Simulation summary

When a freestanding sheet of Bi₂Sb₄Se₉ is calculated with DFT-PBE, the ionisation energy is 5.53 eV. When a freestanding sheet of rhombohedral SnSb₂S₂Te₂ (space group R3m) (2 layers thick) is calculated with rev-vdW-DF2 (remark: doubtful), the ionisation energy is 4.47 eV. When a freestanding sheet of monoclinic Bi₂Sb₂Se₃Te₃ (space group Pm) (1-layer) is calculated with PBE+D4 (remark: doubtful), the ionisation energy is 4.87 eV. We ran PBE+D3 on a sheet of Ge2AsP (space group Cm) (1 layer) (remark: doubtful) and found that its ionisation energy is 5.28 eV. When the (11-20) surface of LaYO3 (space group P3m1) (7.6 Å film) is calculated with DFT-PBEsol, the ionisation energy is 4.23 eV. We ran DFT (r2SCAN) on alpha-quartz SiO₂(0001) (space group P3₂21) (d_slab = 10.9 Å) and found that its ionisation energy is 8.69 eV. When SiO2 (amorphous) is measured, the ionisation energy is 9.4 eV. When cubic SiSn(110) (space group F4̄3m) (slab thickness 6.4 Å, H-passivated) is calculated with RPBE, the ionisation energy is 4.61 eV. We ran DFT-PBEsol on a sheet of Si4H (with F for the outermost H) and found that its ionisation energy is 6.59 eV. We ran DFT-PBE on wurtzite GaSb(112̄0) (space group P6₃mc) (d_slab = 12.8 Å) and found that its ionisation energy is 4.60 eV. As measured, GaSb (F-43m) has an ionisation energy of 4.91 eV. When a sheet of Al3BN4 is calculated with hybrid DFT (HSE06), the ionisation energy is 6.06 eV. When trigonal SnSi₃(112̄0) (space group P3m1) (slab thickness 8.0 Å, H-passivated) is calculated with DFT (LDA), the ionisation energy is 4.88 eV. When rhombohedral MgZnSe₂(112̄0) (space group R3m) (d_slab = 8.3 Å) is calculated with DFT (r2SCAN), the ionisation energy is 6.23 eV.